DFT results

compound; symmetry; case; method; remark; hole effective mass mh* harmonically averaged over directions [m_0]; observed
monoclinic Mo2S3Se; C2/m; -0.8% biaxial strain in the (100) plane; GFN1-xTB (tight binding); -; 1.374; -
tetragonal Tl2Te5; I4/m; -; revPBE; doubtful: the gap is so narrow that the bands may be inverted; 0.265; -
NaInTe2; I4/mcm; at 2 GPa; PBEsol+D3(BJ); -; 0.443; -
Sn2ZrTiO6; Pmm2; -; r2SCAN; doubtful; 0.514; -
trigonal InScO3; P3m1; on the lattice of YScO3; PBE; -; 1.189; -
Ba2TiSnO6; Pmm2; -; revPBE; doubtful; 1.166; -
TiO2(B); C2/m; +0.8% biaxial strain in the (001) plane; GFN1-xTB (tight binding); doubtful; 3.128; unstrained TiO2 (anatase, I41/amd): hole mass 0.8 m_e
monoclinic Th2N2BrCl; P2_1/m; -; r2SCAN+rVV10; doubtful; 1.146; -
tetragonal HfSnSi2O8; I-4m2; -; mBJ; -; 3.040; -
cubic Tl2TeCl6; Fm-3m; -; LDA; doubtful; 5.862; -
monoclinic SnSiO4; P2_1; +1% biaxial strain in the (001) plane; PBEsol; doubtful; 5.491; -
monoclinic YSc4InN6; C2/m; -; r2SCAN; -; 0.485; -
hexagonal K2Zn3N2Te; P6/mmm; -; LDA; -; 0.544; -
γ-Sn3N4; -; -; PBEsol; doubtful; 0.798; -
tetragonal Ga4AlSbAs4; I-4m2; -; r2SCAN+D3(BJ); -; 0.143; -
rhombohedral Ga6AlP3As4; R3m; -; r2SCAN; -; 0.208; -
1T-HfS2; -; -; r2SCAN; -; 0.777; -
rhombohedral PbZnTe2; R3m; -; PBE; -; 0.426; -
monoclinic Ge8SSe7; Cm; -; optB88-vdW; -; 0.379; -
Ge2PBr; -; isolated sheet, -1% biaxial strain in its plane; r2SCAN; -; 0.284; -
monoclinic TaVMoO8; Cm; +2% uniaxial strain along [001]; r2SCAN+rVV10; -; 2.378; -
monoclinic Ge3Si3N8; C2; +2% biaxial strain in the (010) plane, other dimensions held; PBEsol; doubtful; 1.414; -
hexagonal BeLu2P2S; P-6m2; -; r2SCAN; -; 0.428; -
monoclinic Ag2InGaO4; P2/m; -; PW91; -; 0.676; -